Calculated properties

According to PBE0-D3(BJ)//ωB97X-D3(BJ), the gas-phase dissociative electron attachment e⁻ + AsH2(tBu) → AsH2 + tBu⁻ (remark: not checked against measurements) has a thermochemical onset at 0 K of 2.52 eV.

According to r²SCAN-D4//ωB97X-D3(BJ), SeO(g) + e⁻ → Se⁻(g) + O(g) (remark: not checked against measurements) has a thermochemical onset at 0 K of 2.60 eV.

At the CCSD(T)//ωB97X-D3(BJ) level, the gas-phase dissociative electron attachment e⁻ + Ga(SiH3) → Ga + SiH3⁻ (remark: not checked against measurements) shows a thermochemical onset at 0 K of 0.87 eV.

According to PBE0-D3(BJ)//ωB97X-D3(BJ), the formation of the WSF₃⁺/F⁻ ion pair in electron collisions with free WSF₄ molecules (remark: not checked against measurements) has a thermochemical onset at 0 K of 10.10 eV.

At the ωB97M-V//ωB97X-D3(BJ) level, the gas-phase dissociative ionization e⁻ + SiFBr2I → SiFBr2 + I⁺ + 2 e⁻ (remark: not checked against measurements) shows a thermochemical onset at 0 K of 13.41 eV.

At the CCSD(T)//ωB97X-D3(BJ) level, the gas-phase dissociative ionization e⁻ + PMe2(iPr) → PMe(iPr) + CH3⁺ + 2 e⁻ (remark: not checked against measurements) shows a thermochemical onset at 0 K of 12.94 eV.

At the ωB97M-V//ωB97X-D3(BJ) level, the gas-phase ion-pair formation e⁻ + Mo(CO)4(PMe3) → Mo(CO)3(PMe3)⁻ + CO⁺ + e⁻ (remark: not checked against measurements) shows a thermochemical onset at 0 K of 14.89 eV.

According to CCSD(T)//ωB97X-D3(BJ), dissociative electron attachment to gas-phase AlH(NH₃) yielding H⁻ and Al(NH₃) (remark: not checked against measurements; a structure keeps a stray imaginary mode) has a thermochemical onset at 0 K of 2.37 eV.

According to PBE0-D3(BJ)//ωB97X-D3(BJ), the dipolar dissociation (DD) channel e⁻ + Co(SiCl₃)(CO) → [SiCl₃]⁻ + [Co(CO)]⁺ + e⁻ (gas phase) (remark: not checked against measurements) has a thermochemical onset at 0 K of 7.00 eV.

At the r²SCAN-D4//ωB97X-D3(BJ) level, the gas-phase dissociative ionization e⁻ + RhMe(CO) → RhMe + CO⁺ + 2 e⁻ (remark: not checked against measurements; a ground state's spin is unsure) shows a thermochemical onset at 0 K of 16.30 eV.

At the ωB97M-V//ωB97X-D3(BJ) level, the gas-phase dissociative electron attachment e⁻ + InH2(OEt) → InH2⁻ + OEt (remark: not checked against measurements; a structure keeps a stray imaginary mode) shows a thermochemical onset at 0 K of 1.92 eV.

At the ωB97M-V//ωB97X-D3(BJ) level, the gas-phase dissociative electron attachment e⁻ + SiHCl2Br → SiHClBr⁻ + Cl (remark: not checked against measurements) shows a thermochemical onset at 0 K of 2.19 eV.

According to r²SCAN-D4//ωB97X-D3(BJ), the gas-phase dissociative electron attachment e⁻ + SnH(NH2)2 → SnH(NH2)⁻ + NH2 (remark: not checked against measurements) has a thermochemical onset at 0 K of 0.98 eV.

At the ωB97M-V//ωB97X-D3(BJ) level, the gas-phase dissociative electron attachment e⁻ + Si(NMe2)4 → Si(NMe2)3 + NMe2⁻ (remark: not checked against measurements) shows a thermochemical onset at 0 K of 3.85 eV.

At the CCSD(T)//ωB97X-D3(BJ) level, dissociative electron capture by gaseous PO₂F to give PO₂⁻ and atomic fluorine (remark: not checked against measurements) shows a thermochemical onset at 0 K of 1.75 eV.

At the CCSD(T)//ωB97X-D3(BJ) level, dissociative electron attachment to gas-phase AsH₂I yielding I⁻ and AsH₂ (remark: not checked against measurements) shows a thermochemical onset at 0 K of -0.97 eV.

According to ωB97M-V//ωB97X-D3(BJ), the gas-phase dissociative ionization e⁻ + Cr(acac) → Cr⁺ + acac + 2 e⁻ (acac: acetylacetonato) (remark: not checked against measurements) has a thermochemical onset at 0 K of 10.25 eV.

At the CCSD(T)//ωB97X-D3(BJ) level, the formation of the GaF(OH)⁺/F⁻ ion pair in electron collisions with free GaF₂(OH) molecules (remark: not checked against measurements) shows a thermochemical onset at 0 K of 10.47 eV.

According to B2GP-PLYP-D3(BJ)//ωB97X-D3(BJ), dissociative electron attachment to gas-phase SeCl₄ yielding Cl⁻ and SeCl₃ (remark: not checked against measurements) has a thermochemical onset at 0 K of -1.69 eV.

At the ωB97M-V//ωB97X-D3(BJ) level, the gas-phase ion-pair formation e⁻ + 1,2,4,5-C6H2F4 → C6H2F3⁺ (SMILES Fc1[c]cc(F)c(F)c1) + F⁻ + e⁻ (parent molecule: 1,2,4,5-tetrafluorobenzene) (remark: not checked against measurements) shows a thermochemical onset at 0 K of 11.23 eV.

According to B2GP-PLYP-D3(BJ)//ωB97X-D3(BJ), the gas-phase dissociative ionization e⁻ + AuMe(PH3) → AuMe + PH3⁺ + 2 e⁻ (remark: not checked against measurements) has a thermochemical onset at 0 K of 11.19 eV.

According to B2GP-PLYP-D3(BJ)//ωB97X-D3(BJ), the gas-phase dissociative ionization e⁻ + MoEtCl4 → MoEtCl3⁺ (rearranged) + Cl + 2 e⁻ (remark: not checked against measurements) has a thermochemical onset at 0 K of 10.27 eV.

According to B2GP-PLYP-D3(BJ)//ωB97X-D3(BJ), the gas-phase dissociative ionization e⁻ + InBr3(NCMe) → InBr3⁺ + MeCN + 2 e⁻ (NCMe: acetonitrile) (remark: not checked against measurements) has a thermochemical onset at 0 K of 11.04 eV.

At the PBE0-D3(BJ)//ωB97X-D3(BJ) level, the gas-phase EI fragmentation CF₃SH + e⁻ → [CF₃S]⁺ (rearrangement ion) + H + 2e⁻ (parent molecule: trifluoromethanethiol) (remark: not checked against measurements) shows a thermochemical onset at 0 K of 13.10 eV.